First-principles data

A neutral vacant O site (VO) in Sr₃Ta₄O₁₂ [Im3̄, #204] (38-atom host supercell) was studied in DFT (r2SCAN), where its mean outward shift of the defect site's first shell of neighbours equals -0.037 Å and its largest shift of a host atom equals 0.111 Å.